Computed values

formula	case	functional	remark	result
F-decorated O vacancy near the SiO₂/Si(001) interface in model 3	5.6 Å into the a-SiO₂ from interface 1	HISS	one site in one model; not checked against measurements	energy change on passivation, with atoms exchanged with F₂ molecules and the Fermi level at the centre of the silicon band gap (negative if energy is released) -4.58 eV; energy change on passivation by HF, giving off 1/2 H₂, with the Fermi level at the centre of the silicon band gap (negative if energy is released) -1.54 eV
Ge dangling bond (backed by three Ge) with added F near the interface of GeO2 on Ge(001) (model 2)	2.3 Å deep in Ge, measured from interface 1	DFT (r2SCAN)	one site in one model; the site was built around H, so may be tight; a lower structure may be missing; not checked against measurements	energy change on passivation, with atoms exchanged with F₂ molecules and the Fermi level at the centre of the germanium band gap (negative if energy is released) -3.62 eV; energy change on passivation by HF, giving off 1/2 H₂, with the Fermi level at the centre of the germanium band gap (negative if energy is released) -0.80 eV
an O vacancy with added 2 F near the interface of monoclinic HfO2(001) on amorphous SiO2	5.9 Å into the monoclinic HfO2 from interface 1	HISS	one site in one model; its depth differs with its charge; not checked against measurements	passivation reaction energy (negative if exothermic) exchanging atoms with F2 molecules (Fermi level at mid-gap of monoclinic HfO2) -8.13 eV; passivation reaction energy (negative if exothermic) from 2 HF, releasing H2 (Fermi level at mid-gap of monoclinic HfO2) -2.05 eV